formula; symmetry; case; functional; result
LuTiTaO₆; P-31c, trigonal; -; DFT (PBEsol); "C13 112.6 GPa; C33 196.8 GPa; C44 91.52 GPa; Poisson's ratio (Hill) 0.290; longitudinal wave speed cL in a polycrystal 6.091 km/s; polycrystalline transverse sound velocity 3.311 km/s"
Sb₄GaAs₅; I-4, tetragonal; in the In₄GaAs₅ lattice; r2SCAN meta-GGA; "average nearest-neighbor distance ⟨dNN⟩ 2.635 Å; ⟨dNN⟩ (Sb site, 4-fold coordination) 2.781 Å"
Hf₄Ru₅In; P4/mmm, tetragonal; -; r2SCAN meta-GGA; "electronic density of states near the Fermi level (within about 0.2 eV) 0.211 states/eV per atom; Hill-averaged shear modulus GH 104.1 GPa; VRH-averaged elastic modulus E 266.7 GPa; C11 382.6 GPa; C12 120.2 GPa; C13 115.0 GPa"
FeBiO₄; I4₁/a, tetragonal; P = 6 GPa; vdW-DF-cx; "electronic density of states near the Fermi level (within about 0.4 eV) 0.334 states/eV per atom; spin polarisation of the electronic states near the Fermi level 51.87 %; largest single-site spin moment (m_max) 2.471 μB"